Simulation summary

r2SCAN+rVV10 gives cubic V3Fe (Pm-3n, no. 223) a density of states within about 0.2 eV of the Fermi energy of 0.752 states/eV per atom.
DFT (LDA) predicts that orthorhombic ordered Hf0.5Zr0.5CoZn (Amm2, no. 38) (shear strain of +3% between the [010] and [100] directions) has a density of states within about 0.2 eV of the Fermi energy of 0.568 states/eV per atom.
DFT-HSE06 predicts that hexagonal InTa3Bi5 (P6/mmm, no. 191) (remark: doubtful: the k-mesh, or the interpolation on it, may be too coarse) has a density of states within about 0.2 eV of the Fermi energy of 0.421 states/eV per atom.
MGGAC predicts that Mo2VS6 (C2/m) has a density of states within about 0.2 eV of the Fermi energy of 0.315 states/eV per atom, an electron spin polarization in an energy window around E_F of 29.02 % and a largest single-site spin moment (m_max) of 0.837 Bohr magnetons.
DFT-r2SCAN predicts that hexagonal TiIrGa (P63/mmc, no. 194) has a density of states within about 0.2 eV of the Fermi energy of 0.579 states/eV per atom, a G_VRH of 47.23 GPa, a Young's modulus (Voigt–Reuss–Hill average) of 131.3 GPa, an elastic constant C11 of 336.1 GPa, an elastic constant C12 of 194.3 GPa and an elastic constant C13 of 124.6 GPa.
revTPSS predicts that rhombohedral SnSi8C (R3m, no. 160) (at 3 gigapascals) (remark: doubtful) has a density of states within about 0.2 eV of the Fermi energy of 0.151 states/eV per atom.
DFT-r2SCAN predicts that Y2RuZnC (P4/mmm) (+2% biaxial strain in the (100) plane, other dimensions held) has a density of states within about 0.2 eV of the Fermi energy of 0.276 states/eV per atom, an energy relative to the unstrained structure of 16.05 meV per atom and a direction-averaged in-plane stress σ_ip (positive for tension) of 6.406 GPa.
DFT (LDA) gives monoclinic ordered Hf0.5Ti0.5S0.5SeTe0.5 (Pm, no. 6) (remark: doubtful: the cell's symmetry or starting geometry may have kept it from a lower structure) a density of states within about 0.2 eV of the Fermi energy of 0.250 states/eV per atom.
DFT-PBEsol predicts that rhombohedral LaCuO3 (-1% equibiaxial strain in (0001)) has a density of states within about 0.2 eV of the Fermi energy of 0.253 states/eV per atom, an energy relative to the unstrained structure of 2.149 meV per atom and a direction-averaged in-plane stress σ_ip (positive for tension) of -2.709 GPa.
DFT-PBEsol gives monoclinic AgCuZn4 (C2/m, no. 12) a density of states within about 0.2 eV of the Fermi energy of 0.201 states/eV per atom.
WC predicts that Pd3Fe (P63/mmc) has a density of states within about 0.2 eV of the Fermi energy of 0.688 states/eV per atom, an electron spin polarization in an energy window around E_F of -49.36 % and a largest single-site spin moment (m_max) of 3.304 Bohr magnetons. Experiment gives Pd3Fe (Cu3Au type, Pm-3m) an ordered moment of 2.72 μB (for Fe, ordered state).
DFT (LDA) gives hcp ruthenium (P63/mmc, no. 194) a density of states within about 0.2 eV of the Fermi energy of 0.741 states/eV per atom and a mean Fermi speed of 7.212 10⁵ m/s.
DFT-PBEsol gives tetragonal TaRu (P4/mmm, no. 123) (-1% equibiaxial strain in (100)) a density of states within about 0.2 eV of the Fermi energy of 0.993 states/eV per atom, a mean Fermi speed of 4.882 10⁵ m/s, an energy relative to the unstrained structure of 3.667 meV per atom and a direction-averaged in-plane stress σ_ip (positive for tension) of -3.534 GPa.
DFT-HSE06 gives cubic Nb6PdPt (Pm-3, no. 200) (remark: doubtful) a density of states within about 0.2 eV of the Fermi energy of 0.668 states/eV per atom.
DFT-PBEsol predicts that hexagonal HfNbGaC (P-6m2, no. 187) (cell parameters taken from TiNbGaC) has a density of states within about 0.2 eV of the Fermi energy of 0.241 states/eV per atom, a G_VRH of 135.2 GPa, a Young's modulus (Voigt–Reuss–Hill average) of 343.6 GPa, an elastic constant C11 of 416.4 GPa, an elastic constant C12 of 167.0 GPa and an elastic constant C13 of 175.2 GPa.
DFT-r2SCAN gives orthorhombic TiMo7 (Cmmm, no. 65) (-2% equibiaxial strain in (100)) a density of states within about 0.2 eV of the Fermi energy of 0.656 states/eV per atom, an energy relative to the unstrained structure of 20.00 meV per atom and a direction-averaged in-plane stress σ_ip (positive for tension) of -10.07 GPa.